- low-density a-InGaZnO4 (ρ = 5.53 g/cm³), O atom (bonded to 2 In and 1 Ga; 2.85 Å from the defect) at interstitial H (charge -1; as H on metal; nearest metals Zn at 1.6 Å, Zn at 1.7 Å, In at 2.3 Å, Ga at 3.3 Å and Zn at 3.5 Å): r2SCAN (remark: not checked against measurements; a learned potential made the glass; usually not the lowest form at this charge; without the cell's charged background, about 0.2 eV higher per unit of positive charge; with the core hole its sign may differ) ΔEB(O 1s, initial state) with respect to the pristine-film O average 0.41 eV, initial-state O 1s core-level binding energy shift relative to the same atom in the defect-free structure -0.12 eV